Crystal; Symmetry; Method; Remark; Heat of formation [eV per atom]
Ti4IrAu3; P4/mmm; SCAN; doubtful: it includes the strain energy of another functional's geometry; -0.7
Cd5HgSe2Te4; P3m1; PBEsol; -; -0.4
Na2AgCuO4; Amm2; SevenNet-0 (machine-learned potential); -; -0.8
MoReS2Se2; P-6m2; PBE+D3(BJ); -; -0.6
Hf3Si3N8; Imm2; PET-MAD-S 1.6 (machine-learned potential); -; -1.3
In2ScLaO6; P-6m2; r2SCAN; -; -2.5
SrPb2Zr3O9; Amm2; PBE; -; -2.7
GeZrO3; Amm2; SevenNet-0 (machine-learned potential); -; -2.3
NbP; P-6m2; optB88-vdW; -; -1.0
TaW3Ge2Si6; Cm; WC; doubtful: it includes the strain energy of another functional's geometry; -0.3
NbTiSi4; Amm2; LDA; doubtful: it includes the strain energy of another functional's geometry; -0.6
Pb6SSe3Te2; P3m1; MACE-MPA-0 (machine-learned potential); -; -0.5